At the PET-OMAD-S (machine-learned potential) level, B33 ZrNi ((001) plane strained biaxially by -2.4%, remaining dimensions unchanged) shows a strain energy per atom of 16.67 meV per atom and a mean biaxial stress (tension positive) of -7.307 GPa. According to SevenNet-0 (machine-learned potential), Si3C (P3m1, trigonal) ((0001) in-plane biaxial strain of +0.8%) (remark: doubtful: it relaxed to a cell whose proportions differ from the given one's by over 8%) has a strain energy per atom of 0.396 meV per atom and a mean biaxial stress (tension positive) of 0.584 GPa.